Al3P2As in P3m1 by PBE → atomic volume 21.7 Å³/atom